compound; space group; case; functional; calculated energy band gap [eV]
ordered PbZr0.5Ti0.5O3; Pmm2; -0.5% isotropic strain within the (001) plane; LDA; 2.21